First-principles data

Task: estimate the r2SCAN meta-GGA result for Ti9Si5Te2 (space group P21/c).
Answer: N(E_F) 0.57 per eV per atom